Computed values

Crystal & Space group & Case & Theory & Remark & Result \\
\hline
Na2CuW2O8 & P-1 & - & DFT-r2SCAN & - & largest spin moment on one atom 0.673 μB \\
ThSb2 & P4/nmm & - & DFT-PBEsol & - & density of states within about 0.2 eV of the Fermi level 0.407 states/eV per atom \\
TiBrCl & P4/nmm & (100) surface, 11.5 Å film & DFT-PBEsol & - & ionization potential 4.37 eV \\
cubic ordered Al$_{0.75}$Ga$_{0.25}$N & Pm$\bar{3}$m & Ti-on-Ga substitution (TiGa), 1 out of 4 & DFT-PBEsol & - & net spin moment of the cell 0.999 μB; largest spin moment on one atom 0.759 μB \\
Na2Au & I4/mcm & (100) surface, 11.1 Å film & r2SCAN+SOC & - & work function 2.48 eV \\
InGaSe2 & - & sheet & DFT-PBE & - & electron effective mass 0.17 m_e \\
bct C & I4/mmm & (101) facet, d$_{slab}$ = 4.3 Å, hydrogen termination & r2SCAN+D4 & - & ionization potential 3.69 eV \\
monoclinic intermetallic PtNiCu$_2$ & Cm & - & DFT-PBEsol & doubtful & magnetic moment 0.05 μB/atom \\
rhombohedral gallium sulfide (GaS) & R$\bar{3}$m & 2D form, 2-layer & PBE+D4 & - & electron affinity 3.86 eV \\
3R-MoS2 & R3m & sheet, 3 layers & non-SCC DFTB+LJ (tight binding) & - & electron effective mass 0.60 m_e \\
trigonal lead aluminum hafnium oxide (PbAl$_2$HfO$_6$) & P$\bar{3}$m1 & (11$\bar{2}$0) facet, t$_{film}$ = 5.2 Å & DFT-HSE06 & - & calculated band gap 3.12 eV \\
cubic intermetallic Ti$_2$MoAl & Fm$\bar{3}$m & (110) facet, t$_{film}$ = 8.9 Å & DFT-PBE & doubtful: it includes the strain energy of another functional's geometry & surface energy 2.04 J/m2 \\